Compound; Symmetry; System; Method; Remark; Result
InGa3As4; P-43m; -; DFT-r2SCAN; -; mh* (harmonic average over directions) 0.087 m_e
γ-titanium aluminide; -; -; PET-MAD-S 1.6 (machine-learned potential); -; mean atomic volume 16.1 Å^3/atom
HfGeO4; Cmmm; -1.5% biaxial strain in the (001) plane; DFT (LDA); -; "maximum distance from O to its first-shell neighbors 2.042 angstrom; relative change in the (001) interplanar spacing 1.046 %"
tetragonal Al2 As1 Sb1; P-4m2; -; B3LYP; -; theoretical smallest direct gap 1.851 eV
tetragonal calcium lanthanum sulfide; I-42d; -2% biaxial strain in the (001) plane; DFT-PBEsol; without LO-TO splitting; top zone-centre optical mode 300 cm-1
cubic Co1 Cu1 Pb1 Re1; F-43m; -; DFT-PBE; -; "density of states N(E) averaged over approximately EF ± 0.2 eV 0.694 states/eV per atom; average Fermi velocity 2.888 10⁵ m/s; largest on-site spin moment 1.392 μB"
monoclinic Bi2 Cs3; C2/c; +1% uniaxial strain along [100]; PW91; -; density of states N(E) averaged over approximately EF ± 0.2 eV 1.182 states/eV per atom
K2AuAlI6; P4/mmm; at 2 GPa; DFT-PBE; -; theoretical energy gap 0.00 eV